Simulation summary

LAK run on RuSi2 [#225] finished: near-Fermi-level density of states (DOS, window half-width ≈ 0.2 eV) = 0.693 states/eV per atom, ⟨vF⟩ = 6.056 10⁵ m/s
DFT (PBE) run on In3NPAs [#156], +4.5% biaxial strain in the (0001) plane, other dimensions held finished: near-Fermi-level density of states (DOS, window half-width ≈ 0.2 eV) = 0.111 states/eV per atom, average of the two in-plane principal stresses (tension taken as positive) = 5.100 GPa
DFT (PBE) run on MgNiZn [#74], -2.25% uniaxial strain along [100], other dimensions held finished: near-Fermi-level density of states (DOS, window half-width ≈ 0.2 eV) = 0.422 states/eV per atom
DFT (PBEsol) run on Ag2Bi [R-3m] finished: near-Fermi-level density of states (DOS, window half-width ≈ 0.2 eV) = 0.311 states/eV per atom, ⟨vF⟩ = 10.73 10⁵ m/s, isotropically averaged Drude plasma energy = 7.301 eV, bare in-plane plasma frequency ωp,ab = 7.583 eV, c-axis unscreened plasma energy = 6.699 eV, ρ × λ (directional average) = 11.47 10⁻¹⁶ Ω m²
DFT (PBE) run on NiAl (nickel monoaluminide) [#198], on the lattice of NiSi finished: near-Fermi-level density of states (DOS, window half-width ≈ 0.2 eV) = 0.282 states/eV per atom
DFT (LDA) run on Cu4As2S [#123] finished: near-Fermi-level density of states (DOS, window half-width ≈ 0.2 eV) = 0.531 states/eV per atom
PBE+D3(BJ) run on MoReS3Te [#156], at 0.5 GPa finished: near-Fermi-level density of states (DOS, window half-width ≈ 0.2 eV) = 0.483 states/eV per atom, near-EF spin polarization = 6.77 %, largest single-site spin moment (m_max) = 0.267 μB
optB88-vdW run on HgAlO2 [R-3m] finished: near-Fermi-level density of states (DOS, window half-width ≈ 0.2 eV) = 0.371 states/eV per atom, ⟨vF⟩ = 3.570 10⁵ m/s
DFT (PBEsol) run on Ni2SiGe [Pmc21] finished: near-Fermi-level density of states (DOS, window half-width ≈ 0.2 eV) = 0.279 states/eV per atom
DFT (PBE) run on CoNi2Cu2 [R3m], -1.5% biaxial strain in the (0001) plane finished: near-Fermi-level density of states (DOS, window half-width ≈ 0.2 eV) = 0.915 states/eV per atom, near-EF spin polarization = -51.80 %, largest single-site spin moment (m_max) = 1.622 μB
DFT (PBEsol) run on CoNi3 [I4/mmm], +2% uniaxial strain along [001] finished: near-Fermi-level density of states (DOS, window half-width ≈ 0.2 eV) = 1.262 states/eV per atom, ⟨vF⟩ = 2.639 10⁵ m/s, near-EF spin polarization = -73.92 %, largest single-site spin moment (m_max) = 1.734 μB, elastic strain energy = 2.370 meV per atom, uniaxial stress (tension positive) = 4.022 GPa [experiment: unstrained CoNi3 (Fm-3m): ordered moment = 1.9 μB (for Co, neutron diffraction)]
DFT (PBEsol) run on hexagonal Ni2In, at 6 GPa (remark: doubtful) finished: near-Fermi-level density of states (DOS, window half-width ≈ 0.2 eV) = 0.627 states/eV per atom
DFT (PBEsol) run on Mn2FeO3 [#164] finished: near-Fermi-level density of states (DOS, window half-width ≈ 0.2 eV) = 0.672 states/eV per atom, near-EF spin polarization = 7.38 %, largest single-site spin moment (m_max) = 4.121 μB
DFT (PBEsol) run on KGaSSe, two-dimensional crystal finished: near-Fermi-level density of states (DOS, window half-width ≈ 0.2 eV) = 1.214 states/eV per atom
DFT (PBEsol) run on YVS6, two-dimensional crystal (remark: not the ground state; doubtful) finished: near-Fermi-level density of states (DOS, window half-width ≈ 0.2 eV) = 0.300 states/eV per atom
DFT (PBE) run on PdFe [P4/mmm], on the lattice of NiFe finished: near-Fermi-level density of states (DOS, window half-width ≈ 0.2 eV) = 0.617 states/eV per atom, ⟨vF⟩ = 4.747 10⁵ m/s, near-EF spin polarization = -8.90 %, largest single-site spin moment (m_max) = 2.550 μB [experiment: unstrained Fe0.5Pd0.5 (alloy, disordered fcc, Fm-3m): ordered moment = 3 μB (for Fe, approximate, neutron diffraction)]
DFT (LDA) run on ordered CoGe0.5Si0.5 [#11] finished: near-Fermi-level density of states (DOS, window half-width ≈ 0.2 eV) = 0.694 states/eV per atom, near-EF spin polarization = -5.01 %, largest single-site spin moment (m_max) = 0.069 μB
PW91 run on HfTaNi6 [#187], +2% biaxial strain in the (11-20) plane finished: near-Fermi-level density of states (DOS, window half-width ≈ 0.2 eV) = 0.464 states/eV per atom
DFT (PBE) run on CdSnSSe [P4/mmm], at 4 GPa finished: near-Fermi-level density of states (DOS, window half-width ≈ 0.2 eV) = 0.183 states/eV per atom, ⟨vF⟩ = 7.469 10⁵ m/s
revTPSS run on Si2CSn [#25], at 2.5 GPa finished: near-Fermi-level density of states (DOS, window half-width ≈ 0.2 eV) = 0.239 states/eV per atom, ⟨vF⟩ = 8.620 10⁵ m/s
DFT (LDA) run on CaCu2Si2 [#139], at 2 GPa finished: near-Fermi-level density of states (DOS, window half-width ≈ 0.2 eV) = 0.294 states/eV per atom
PBE+D3(BJ) run on Si4GeC3 [#215] (remark: doubtful) finished: near-Fermi-level density of states (DOS, window half-width ≈ 0.2 eV) = 0.115 states/eV per atom
DFT (PBE) run on MoTeC2Se2 [#10] finished: near-Fermi-level density of states (DOS, window half-width ≈ 0.2 eV) = 0.328 states/eV per atom
DFT (PBE) run on Au (gold) finished: near-Fermi-level density of states (DOS, window half-width ≈ 0.2 eV) = 0.292 states/eV per atom, ⟨vF⟩ = 13.27 10⁵ m/s, Hill-averaged shear modulus GH = 18.49 GPa, E_Hill = 53.13 GPa, elastic stiffness c44 = 26.42 GPa, vt (polycrystal) = 1.007 km/s [experiment: shear modulus = 28 GPa (fcc, polycrystal), Young's modulus = 79 GPa (fcc), C44 = 41.5 GPa (single crystal), transverse speed of sound = 1190 m/s (fcc)]
DFT (PBEsol) run on Hf3TiVN5 [#44], +1% uniaxial strain along [010] (remark: doubtful) finished: near-Fermi-level density of states (DOS, window half-width ≈ 0.2 eV) = 0.544 states/eV per atom
PW91 run on WCrGe2Si2 [#38] (remark: doubtful) finished: near-Fermi-level density of states (DOS, window half-width ≈ 0.2 eV) = 0.171 states/eV per atom
DFT (PBEsol) run on TiTaS2Te2, two-dimensional crystal finished: near-Fermi-level density of states (DOS, window half-width ≈ 0.2 eV) = 0.593 states/eV per atom
MS2 run on NbVNi6 [#12], +2% uniaxial strain along [001] finished: near-Fermi-level density of states (DOS, window half-width ≈ 0.2 eV) = 0.522 states/eV per atom
DFT (PBEsol) run on ZrWN2 [#164] finished: near-Fermi-level density of states (DOS, window half-width ≈ 0.2 eV) = 0.293 states/eV per atom
DFT (LDA) run on MgGa2As2 [#65], on the lattice of CdGa2As2 (remark: doubtful) finished: near-Fermi-level density of states (DOS, window half-width ≈ 0.2 eV) = 0.375 states/eV per atom
PBE+D3(BJ) run on Au4InAg [#146] finished: near-Fermi-level density of states (DOS, window half-width ≈ 0.2 eV) = 0.292 states/eV per atom
DFT (LDA) run on PbSnBi2 [#160], at 4 GPa finished: near-Fermi-level density of states (DOS, window half-width ≈ 0.2 eV) = 0.502 states/eV per atom, ⟨vF⟩ = 10.20 10⁵ m/s